MS1 predicts that CuAuZnGeS4 (I-4) (remark: doubtful: it includes the strain energy of another functional's geometry) has an energy of formation of -0.29 eV/atom.